Simulation summary

When a (110)-oriented Pd₂Al₅ surface (No. 139) is calculated with GGA-PBEsol, the γ_surf is 1.29 J m⁻².